DFT results

PBEsol at r²SCAN's lattice gives a magnesium-on-hafnium substitution (MgHf) in ordered Hf₀.₅Zr₀.₅O₂ (No. 7) (C1-symmetric defect in the -1 charge state, polar orthorhombic host with alternating hafnium and zirconium (001) planes) an average distance between the defect Mg atom and 5 neighboring O atoms of 2.143 angstrom.